bare Cu2O(111), surface Cu atom (bonded to O; 2.8 Å below the adsorbate-free surface's top heavy atom) beside reacted Si2Cl6 (split into Cl4Si2 (on Cu and O) and 2 × Cl (on Cu)), coverage 0.81 per nm²
functional: HSE06 ΔSCF on r2SCAN+rVV10 geometries
remark: its lab check passed, but had no case like this; another termination may be more stable; the surface is metastable, as it has a lower form; other products may be lower; less sure, as electrons probably drifted into a level that the hole pulls down; less sure for a transition metal in a compound
ΔE_B(Cu 2p3/2) relative to the substrate line: 0.12 eV